DFT results

Q: What does PBEsol give for a neutral Si vacancy (site 2 of 2) in GeSi3O8 (P-4) (24-atom cell)?
A: The net spin moment of the cell is 4.001 μB and the largest spin moment on one atom is 0.697 μB.

Q: What does LAK give for the point defect V_P^{×} (next to 2 Al and 2 Ga) in monoclinic In2GaAl2P5 (Cm) (30-atom cell) (remark: doubtful)?
A: The net spin moment of the cell is 0.340 μB and the largest spin moment on one atom is 0.061 μB.